[transition-state theory on rev-vdW-DF2//r²SCAN+rVV10] bare TiN(100) slab, reaction Ru(EtCp)(dmpd) → Ru(EtCp)* + dmpd* (Ru(EtCp)(dmpd) = (2,4-dimethylpentadienyl)(ethylcyclopentadienyl)ruthenium) at a full inhibitor layer of acetylacetone (enol) (bound by Hacac → C5H7O2* + ½ H2; 3.4 per nm²), less one molecule per cell,, 1.78 nm² slab cell, gas phase at 10 Pa (remark: not checked against measurements; from a constrained structure, not a true saddle; with estimated vibrations): log10 of the reaction probability at 250 °C = -52.9